Computed values

Q: What does RPBE on rescaled PBEsol geometries give for the surface step with line direction [-12-10] on the (10-10) plane of Co (P6_3/mmc, No. 194) (one-layer step derived from non-reconstructed vicinal (40-41), 15.8 Å terraces capped by a narrowly spaced plane pair, second most energetically favorable edge termination at the PBEsol level, its lowest-coordination site being Co with 6 nearest neighbors) (remark: the same calculation in r2SCAN+rVV10 missed its lab check)?
A: The step formation energy E_step per unit cell along the step is 547 meV and the step energy per unit length is 217.5 meV/Å.